First-principles data

| crystal | space group | system | functional | remark | maximum zone-center phonon frequency (no LO-TO splitting) [1/cm] |
|---|---|---|---|---|---|
| ordered MgS0.5Se0.5 | P-4m2 | - | DFT (PBE) | without LO-TO splitting | 320 |
| B2 MgLu | Pm-3m | - | DFT (PBEsol) | without LO-TO splitting | 226 |
| LiPb2ReO6 | Fm-3m | - | MACE-MPA-0 (machine-learned potential) | without LO-TO splitting | 795 |
| bismuth oxyselenide | I4/mmm | uniaxial strain ∥ [001]: -2.4% | MS2 | without LO-TO splitting | 435 |